Calculated properties

Formula	Symmetry	Case	Functional	Remark	Result
rutile TiO2–HfO2 with (001) superlattice ordering	-	7 and 1 cation planes in turn, stress-free, space group Pmna	GGA-PBEsol	not checked against measurements	lowest zone-center optical phonon (48-atom cell, no LO-TO splitting) 41 cm-1; highest zone-center optical phonon (48-atom cell, no LO-TO splitting) 803 cm-1
MoO2(CH3)F* + H* → MoO2F* + CH4* on Mo(110)	-	-	optB88-vdW//rev-vdW-DF2	this method puts whole depositions too far uphill	reaction energy (each species adsorbed separately) 0.13 eV
gas-phase reaction TiCp2Et2 → TiCp2HEt + C2H4	-	-	PBE0-D3(BJ)	not checked against measurements	reaction enthalpy at 298 K 103.8 kJ/mol; reaction entropy at 298 K and 1 bar 173 J/(mol K)
O₂Si-back-bonded Si dangling bond near the SiO2/Si(110) interface	-	1.4 Å into the amorphous SiO2 from interface 1, total charge +1, reaction: Si-H + H on an anion → bare Si + H2	HISS + transition-state theory with a kT/h prefactor	one path at one site in one model; the same calculation in HSE06 missed its lab check	log10 of the zero-point-corrected forward rate per second (at 125 °C) 7.7; log10 of the zero-point-corrected forward rate per second (at 400 °C) 10.1; log10 of the zero-point-corrected reverse rate per second (at 125 °C) 8.0; log10 of the zero-point-corrected reverse rate per second (at 400 °C) 10.2
vapor-phase elimination of atomic O from VOBr3 to give VBr3	-	-	B2GP-PLYP-D3(BJ)//ωB97X-D3(BJ)	not checked against measurements; the double hybrid and the other functionals disagree; an electronic state is unsure	bond dissociation energy at 0 K 6.81 eV
reaction Ir(MeCp)(chd)* + O* → Ir(MeCp)* + cyclo[CH(O)CHCH2CH2CHCH]* on Ir(211)	-	chd: 1,3-cyclohexadiene	rev-vdW-DF2	this method puts whole depositions too far uphill	reaction energy (each species adsorbed separately) 0.07 eV
LuAu3	Pmmn	r2SCAN structure, axes a < c < b	r²SCAN	-	ballistic conductance per area (across the (001) plane) 0.415 ×10¹⁵ S/m²; ballistic conductance per area (across the (100) plane) 0.543 ×10¹⁵ S/m²; ballistic conductance per area (across the (010) plane) 0.571 ×10¹⁵ S/m²; ballistic conductance per area (across the (110) plane) 0.543 ×10¹⁵ S/m²; ballistic conductance per area (across the (101) plane) 0.506 ×10¹⁵ S/m²; ballistic conductance per area (across the (011) plane) 0.519 ×10¹⁵ S/m²
(101) surface of α-cristobalite SiO2 with 4.9 Q³ silanols/nm²	-	band of the skeletal bend at CH bonded to two C and Ru (mixed with the antisymmetric Ru-C stretch of CH bonded to two C and Ru; the lower in wavenumber of 2 such; 2 modes per cell) at the reacting site after the step O-H* + RuCp2 → O-Ru(C5H5)* + CpH, 1.6 nm² per periodic cell	rev-vdW-DF2	such values missed their lab check in r2SCAN+rVV10; the product may have lower forms	harmonic wavenumber (intensity-weighted mean) 561 cm-1